Calculated properties

optB88-vdW gives Hf4Se5Te3 in #8 (Cm site ordering, fraction of unlike pairs = 46%) (remark: doubtful: it includes the strain energy of another functional's geometry) a formation energy of -1.3 eV/atom.

PBEsol predicts that SnCdSe2 in R-3m has a formation energy of -0.5 eV/atom.

MACE-MPA-0 (machine-learned potential) predicts that half-Heusler ZrCoAs has a formation energy of -0.8 eV/atom.

PBE predicts that CaCo2Si3 in P6/mmm has a formation energy of -0.5 eV/atom.

LDA predicts that Hf3Si3N8 in R3 (remark: doubtful: it includes the strain energy of another functional's geometry) has a formation energy of -1.7 eV/atom.

LDA predicts that IrPtGeSi in Pm (remark: doubtful: it includes the strain energy of another functional's geometry) has a formation energy of -0.6 eV/atom.

SevenNet-l3i5 (machine-learned potential) predicts that SrSc2TiO6 in R32 has a formation energy of -3.1 eV/atom.

SevenNet-0 (machine-learned potential) gives Y2TiAlO6 in #225 a formation energy of -3.1 eV/atom.